Simulation summary

1T-HfS2 (P-3m1) | Boltzmann equation in r2SCAN+D4 | κ_l,avg (300 K, phonon BTE, r2SCAN) 13.13 W/(m·K)
SmSF (P4/nmm), temperature: 300 | Boltzmann equation in r2SCAN | κ_l,avg (300 K, phonon BTE, r2SCAN) 5.48 W/(m·K) | r2SCAN phonon thermal conductivity κ_ph in the direction of poorest heat conduction at 300 K 4.83 W/(m·K) | κ_ph anisotropy (most conductive over least conductive direction) at T = 300 K in r2SCAN 1.2 | r2SCAN average phonon linewidth-to-frequency ratio at 300 K 2.2 % | wave-like tunneling fraction of the lattice thermal conductivity at 300 K from the Boltzmann transport equation with r2SCAN 3 %
orthorhombic PtPdRaO4 (Pnma, no. 62), temperature: 300 | Boltzmann equation in r2SCAN | κ_l,avg (300 K, phonon BTE, r2SCAN) 9.03 W/(m·K) | r2SCAN phonon thermal conductivity κ_ph in the direction of poorest heat conduction at 300 K 3.29 W/(m·K) | κ_ph anisotropy (most conductive over least conductive direction) at T = 300 K in r2SCAN 5.2 | r2SCAN average phonon linewidth-to-frequency ratio at 300 K 0.8 % | wave-like tunneling fraction of the lattice thermal conductivity at 300 K from the Boltzmann transport equation with r2SCAN 3 %
Cs2KLi3Sb2 (R3m), temperature: 300 | Boltzmann equation in r2SCAN | κ_l,avg (300 K, phonon BTE, r2SCAN) 0.59 W/(m·K)
Li2PtO3 (C2/m), temperature: 300, grain: 20 | Boltzmann equation in r2SCAN | κ_l,avg (300 K, phonon BTE, r2SCAN) 4.17 W/(m·K) | worst-direction phonon thermal conductivity k_ph at 300 K (Boltzmann transport, r2SCAN) 2.99 W/(m·K) | κ_L anisotropy (max/min) at 300 K from the r²SCAN phonon BTE 1.61 | mean phonon Γ/ω at 300 K (r2SCAN BTE) 5.2 % | lattice thermal conductivity κ_L at 300 K with 20 nm grains (r2SCAN) 2.3 W/(m·K)
α-AlF3 (R-3c) | Boltzmann equation in r2SCAN | κ_l,avg (300 K, phonon BTE, r2SCAN) 20.63 W/(m·K); vs observed: AlF3 (phase not stated): thermal conductivity 0.31 W/(m K) (cross-plane, 0.194-0.544 um film on sapphire)
K2Hg3Se4 (Pbcn), temperature: 300 | Boltzmann equation in r2SCAN+rVV10 | κ_l,avg (300 K, phonon BTE, r2SCAN) 0.37 W/(m·K) | worst-direction phonon thermal conductivity k_ph at 300 K (Boltzmann transport, r2SCAN) 0.27 W/(m·K) | κ_L anisotropy (max/min) at 300 K from the r²SCAN phonon BTE 1.75 | r2SCAN+vdW average phonon linewidth-to-frequency ratio at 300 K 7.3 % | coherence fraction κ_C/(κ_P + κ_C) at 300 K in vdW-corrected r2SCAN 45 %
PbAs2O6 (P-31m), temperature: 300 | Boltzmann equation in r2SCAN | κ_l,avg (300 K, phonon BTE, r2SCAN) 7.99 W/(m·K)
rhombohedral RhBO3 (R-3c, no. 167), temperature: 300 | Boltzmann equation in r2SCAN | κ_l,avg (300 K, phonon BTE, r2SCAN) 63.01 W/(m·K) | r2SCAN phonon thermal conductivity κ_ph in the direction of poorest heat conduction at 300 K 58.00 W/(m·K) | κ_L anisotropy (max/min) at 300 K from the r²SCAN phonon BTE 1.13 | mean phonon Γ/ω at 300 K (r2SCAN BTE) 0.6 % | wave-like tunneling fraction of the lattice thermal conductivity at 300 K from the Boltzmann transport equation with r2SCAN 1 %
rhombohedral RhAcF6 (R-3, no. 148), temperature: 300 | Boltzmann equation in r2SCAN | κ_l,avg (300 K, phonon BTE, r2SCAN) 3.30 W/(m·K)
monoclinic barium orthotellurate (P21/c, no. 14), temperature: 300 | Boltzmann equation in r2SCAN | κ_l,avg (300 K, phonon BTE, r2SCAN) 0.65 W/(m·K) | worst-direction phonon thermal conductivity k_ph at 300 K (Boltzmann transport, r2SCAN) 0.57 W/(m·K) | κ_L anisotropy (max/min) at 300 K from the r²SCAN phonon BTE 1.27 | r2SCAN average phonon linewidth-to-frequency ratio at 300 K 7.2 % | relative coherence contribution to the lattice thermal conductivity at 300 K (r2SCAN) 62 %
TiGe2O6 (Cmmm), temperature: 300, grain: 20 | Boltzmann equation in r2SCAN | κ_l,avg (300 K, phonon BTE, r2SCAN) 20.52 W/(m·K) | mean phonon Γ/ω at 300 K (r2SCAN BTE) 1.8 % | wave-like tunneling fraction of the lattice thermal conductivity at 300 K from the Boltzmann transport equation with r2SCAN 5 % | lattice thermal conductivity κ_L at 300 K with 20 nm grains (r2SCAN) 8.3 W/(m·K)
ThCuPO (R-3m), temperature: 300 | Boltzmann equation in r2SCAN | κ_l,avg (300 K, phonon BTE, r2SCAN) 6.60 W/(m·K) | r2SCAN phonon thermal conductivity κ_ph in the direction of poorest heat conduction at 300 K 4.10 W/(m·K) | κ_ph anisotropy (most conductive over least conductive direction) at T = 300 K in r2SCAN 1.9 | r2SCAN average phonon linewidth-to-frequency ratio at 300 K 1.4 % | wave-like tunneling fraction of the lattice thermal conductivity at 300 K from the Boltzmann transport equation with r2SCAN 2 %
monoclinic WTi2S8 (Pm, no. 6), temperature: 300 | Boltzmann equation in r2SCAN+rVV10 | κ_l,avg (300 K, phonon BTE, r2SCAN) 11.54 W/(m·K) | worst-direction phonon thermal conductivity k_ph at 300 K (Boltzmann transport, r2SCAN) 0.64 W/(m·K) | κ_L anisotropy (max/min) at 300 K from the r²SCAN phonon BTE 30.47 | mean phonon Γ/ω at 300 K (r2SCAN BTE) 2.4 % | wave-like tunneling fraction of the lattice thermal conductivity at 300 K from the Boltzmann transport equation with r2SCAN 3 %
zircon-type yttrium arsenate, temperature: 300, grain: 20 | Boltzmann equation in r2SCAN | κ_l,avg (300 K, phonon BTE, r2SCAN) 13.37 W/(m·K) | worst-direction phonon thermal conductivity k_ph at 300 K (Boltzmann transport, r2SCAN) 11.08 W/(m·K) | κ_L anisotropy (max/min) at 300 K from the r²SCAN phonon BTE 1.62 | mean phonon Γ/ω at 300 K (r2SCAN BTE) 1.3 % | wave-like tunneling fraction of the lattice thermal conductivity at 300 K from the Boltzmann transport equation with r2SCAN 3 % | lattice thermal conductivity κ_L at 300 K with 20 nm grains (r2SCAN) 5.4 W/(m·K)
α-lanthanum sulfide | Boltzmann equation in r2SCAN+rVV10 | κ_l,avg (300 K, phonon BTE, r2SCAN) 2.81 W/(m·K); vs observed: La2S3 (γ, Th3P4-defect structure, I-43d): thermal conductivity 2.3 W/(m K)
trigonal ordered NaNbTe0.5S1.5 (P3m1, no. 156), temperature: 300 | Boltzmann equation in r2SCAN | κ_l,avg (300 K, phonon BTE, r2SCAN) 8.83 W/(m·K)